Calculated properties

r²SCAN+rVV10 gives trigonal AlIn2P3 [P3m1, No. 156] a V/N of 23.7 Å^3/atom.
PBEsol gives hexagonal zirconium mononitride (ZrN) [P6_3/mmc, No. 194] (keeping the NbN lattice) a density of states within about 0.2 eV of the Fermi energy of 0.293 states/eV per atom, an average Fermi velocity of 5.371 10⁵ m/s, a shear modulus (VRH average) of 208.7 GPa, a VRH Young's modulus of 536.8 GPa, a c11 of 705.0 GPa and a c12 of 260.3 GPa. Measurements on unstrained ZrN (fcc, Fm-3m) find a Young's modulus of 510 GPa. Measurements on unstrained ZrN (rock salt, Fm-3m) find a shear modulus of 153 GPa (average shear modulus).
HSE06 gives wurtzite aluminium phosphide [P6_3mc, No. 186] a theoretical energy band gap of 2.70 eV. In the lab, AlP (zincblende, F-43m) shows a band gap of 2.45 eV (298 K, indirect).
MACE-MPA-0 (machine-learned potential) gives NaGaSeTe [P4mm] a frequency of the lowest Γ-point optical mode (negative values denote imaginary frequencies) of -50.50 cm^-1.
PET-OMat-S (machine-learned potential) gives rhombohedral FeNiSi4 [R-3m, No. 166] a formation energy from the elements of -0.35 eV atom⁻¹.
rev-vdW-DF2 gives hexagonal Al2AsB2N3 [P-6m2, No. 187] a formation energy from the elements of 1.20 eV atom⁻¹.
LDA gives trigonal MoN2Zr [P-3m1, No. 164] (remark: doubtful) an average distance from the Zr site to its 6 nearest neighbors of 2.267 Å.
HSE06 gives cubic AgAsCl6Cs2 [Fm-3m, No. 225] (keeping the Cs2AgSbCl6 lattice) a theoretical lowest direct bandgap of 3.218 eV.